First-principles data

According to PBEsol, a neutral vacant Sc site (VSc) (6-fold site) in Sc$_{4}$C$_{2}$F [R$\bar{3}$m, no. 166] (supercell size: 28 atoms, reference: pure elements) has a defect formation energy of 3.00 eV.
According to SevenNet-0 (machine-learned potential), a neutral Zr-on-Mo antisite (site 1 of 3) in Zr2TiMo3N6 [P312] (36-atom cell, from the pure elements) has a defect formation energy of -2.07 eV.
According to PBEsol, a neutral Sn-on-S antisite defect (Sn$_\text{S}$) (next to 2 Sn and 1 V) in vanadium tin sulfide (VSn$_{3}$S$_{8}$) [R$\bar{3}$m, no. 166] (supercell size: 24 atoms, reference: pure elements) has a defect formation energy of 0.13 eV.
According to MACE-MPA-0+D3(BJ) (machine-learned potential), a neutral Ge-on-Cd antisite defect (GeCd) in CdAg$_{2}$GeTe$_{4}$ [I$\bar{4}$, no. 82] (supercell size: 32 atoms, reference: pure elements) (remark: doubtful) has a defect formation energy of 1.11 eV.
According to HSE06, a neutral Sc-on-Cu antisite defect (ScCu) in scandium copper phosphide (ScCu$_{4}$P$_{2}$) [P4$_{2}$/mnm, no. 136] (supercell size: 28 atoms, reference: pure elements) (remark: doubtful: it includes the strain energy of another functional's geometry) has a defect formation energy of 0.04 eV.
According to r2SCAN+rVV10, a neutral Sb vacancy (next to 1 Co and 3 Fe) in Ti2FeCoSb2 [R3m] (24-atom cell, from the pure elements) (remark: doubtful) has a defect formation energy of 5.02 eV.
According to r2SCAN, a neutral S-on-Te antisite (site 3 of 3) in Cd5ZnS3Te3 [Cm] (36-atom cell, from the pure elements) has a defect formation energy of -0.44 eV.
At the PBEsol level, a neutral Si-on-Ge antisite defect (SiGe) (next to 2 Ge and 2 Si) in Ge$_{5}$Si$_{9}$C$_{2}$ [Pm, no. 6] (supercell size: 32 atoms, reference: pure elements) shows a defect formation energy of -0.13 eV.
At the HSE06 level, a neutral Ni vacancy (6-fold site) in LaNi3Cu [Imma] (30-atom cell, from the pure elements) (remark: doubtful: it includes the strain energy of another functional's geometry) shows a defect formation energy of 0.71 eV.
According to PET-OMAD-S (machine-learned potential), a neutral Sn vacancy (next to 1 Ge, 1 Si and 2 Sn) in Sn3Ge2Si7 [Cm] (36-atom cell, from the pure elements) has a defect formation energy of 0.84 eV.
At the HSE06 level, a neutral As-on-Ga antisite defect (AsGa) (site 3 of 4) in Al$_{3}$Ga$_{4}$P$_{4}$As$_{3}$ [R3m, no. 160] (supercell size: 42 atoms, reference: pure elements) (remark: doubtful: it includes the strain energy of another functional's geometry) shows a defect formation energy of 2.80 eV.
At the N12 level, a neutral native Cs interstitial (Cs$_\text{i}$) in cesium potassium molybdenum fluoride (Cs$_{2}$KMoF$_{6}$) [Fm$\bar{3}$m, no. 225] (supercell size: 30 atoms, reference: pure elements) (remark: doubtful: it includes the strain energy of another functional's geometry) shows a defect formation energy of 4.36 eV.